rhombohedral ordered Rb₀.₅Li₀.₅Ta₀.₅Nb₀.₅O₃ (space group R3m) was studied in PBEsol, where its hole mass (harmonic mean over directions) equals 1.551 m_e, its shear modulus (Hill average) equals 44.64 GPa, its Young's modulus (Hill average) equals 121.1 GPa, its Poisson's ratio (Hill average) equals 0.356 and its longitudinal speed of sound in a polycrystal equals 5.776 km/s.

orthorhombic ZrVAl (space group Amm2) was studied in PBE, where its volume equals 17.4 Å³ per atom.